Calculated properties

Formula; Space group; System; Functional; Remark; Result
K4HgP2(11-20) surface; No. 166; 14.0 Å thick film; GGA-PBEsol; -; CBM depth below vacuum 2.24 eV
Na2CoAlO4; No. 12; -; GGA-PBEsol; doubtful; "relative permittivity ε_r (electronic contribution, averaged over directions) 4.784; isotropically averaged refractive index n(λ → ∞) 2.187"
In5PAs2Sb2; R3m; (11-20) surface, 8.9 Å film; LDA; -; VBM depth below vacuum 4.96 eV
LiAgCl2; P4/mmm; (110) surface, 5.3 Å film; RPBE; -; theoretical E_g^dir 2.900 eV